r2SCAN+rVV10 run on α-cristobalite SiO₂(101) surface with 4.9 single silanol groups per nm², surface O atom (bonded to Si, and to V of the adsorbate; 0.1 Å above the adsorbate-free surface's top heavy atom) beside the adsorbed product of the step O-VOCl2* + H2O → O-VCl2(OH)2* (earlier: VOCl3 binds at O-H and loses Cl as HCl), adsorbed at a surface density of 0.61 × 10¹⁴ per cm² (remark: the product may have lower forms) finished: bond length O-Si = 1.63 Å, bond length O-V (to the adsorbate) = 1.75 Å